Calculated properties

PET-MAD-S 1.6 (machine-learned potential) run on Y2AsSb (P63/mmc) finished: ΔHf = -1.58 eV/atom
optB88-vdW run on Zn4TeS3 (P-43m) finished: ΔHf = -0.83 eV/atom